compound  space group  theory  result
CsPu(AsO4)2  P-3  r2SCAN+U  absolute local spin moment on Pu including SOC 2.62 Bohr magnetons; total spin magnetic moment with spin-orbit coupling 2.85 μB per formula unit
Ca3Au2Ge3  Cmcm, orthorhombic  r²SCAN  bulk resistivity times mean free path along the axis where the product is largest 39.1 ×10⁻¹⁶ Ω m²
Li2MgIrO4  P2/m, monoclinic  r²SCAN  E_f -1.87 eV atom⁻¹
CsBe2UF8  R32, rhombohedral  r2SCAN+U  absolute local spin moment on U including SOC 2.38 Bohr magnetons; total spin magnetic moment with spin-orbit coupling 2.90 μB per formula unit
Rb2Cu2TiS4  P4_2/mcm, tetragonal  r²SCAN  B/G 1.67; vl 4.18 km s⁻¹; sound velocity vT (shear mode) 2.41 km s⁻¹; Debye sound velocity vD 2.68 km s⁻¹; Debye temperature TD 280 K; minimum lattice thermal conductivity 0.62 W/(m K)
CaCrP4O12  C2/c, monoclinic  r2SCAN+U  me* at 12° from c 38 m₀; me* at 12° from the (100) plane normal 49 m₀
SrRh6SiBi3  P-6m2, hexagonal  r²SCAN  average interband ε₂ between 800 and 2500 nm 35
Ag5(SeO4)F2  Amm2, orthorhombic  r²SCAN  E_f -0.60 eV atom⁻¹